DFT results

## clean GaAs(110), N atom (bonded to 2 H and N) of intact adsorbed N2H4, coverage 0.74 per nm²
r²SCAN ΔSCF on r²SCAN+rVV10 geometries results
remark: not checked against measurements
N 1s core-level shift (CLS) from the line of N with bonds to 2 H and to N in gas-phase N2H4: -0.52 eV
initial-state contribution to the N 1s core-level shift relative to N bonded to 2 H and N in gas-phase N2H4: 1.60 eV
N 1s BE shift due to final-state effects (ref. N bound to 2 H and N in N2H4 vapour): -2.12 eV

## OH-terminated anatase TiO2(001) (4.7 terminal OH nm⁻²), N atom (in C11H24N3Zr; bonded to 2 C and Zr; N-C 1.44 to 1.45 Å, N-Zr 2.02 Å) of reacted ZrCp(NMe2)3 (turned into C11H24N3Zr (with H from the slab, on O)), coverage 0.78 per nm²
HSE06 ΔSCF on r²SCAN+rVV10 geometries results
remark: not checked against measurements; the real surface's full reconstruction is left out; other products may be lower
N 1s BE shift relative to the average over 3 N atoms with 2 C and one Zr neighbor in free ZrCp(NMe2)3 molecules: 0.05 eV

## Si3N4/Al0.25Ga0.75N system (polar Al0.25Ga0.75N orientations), N atom (bonded to 4 Si at 1.78 to 1.96 Å; 2.1 Å from the defect's centre; 4.1 Å into the amorphous Si3N4 from the interface at the N face (000-1) of Al0.25Ga0.75N) at an N vacancy (charge +3; 4.0 Å into the amorphous Si3N4 from the interface at the N face (000-1) of Al0.25Ga0.75N) in a stack
r²SCAN ΔSCF on HSE06 geometries results
remark: atoms' shifts narrowly missed their lab check; one small model of the interface; includes this model's interface dipole
N 1s BE shift (reference: mean line position inside defect-free Al0.25Ga0.75N): 2.58 eV

## (0001) surface of β-Si3N4 with NH2 and NH coverages of 6.0 and 6.0 nm⁻², N atom (in a molecule with no bond to the surface; bonded to 2 C and Hf; one of 3 alike) of intact adsorbed HfCp(NMe2)3, coverage 0.67 per nm²
PBEsol ΔSCF on r²SCAN+rVV10 geometries results
remark: not checked against measurements
core-level N 1s binding-energy shift relative to N bonded to 2 C and Hf in gaseous HfCp(NMe2)3, a mean over 3 such atoms: -0.71 eV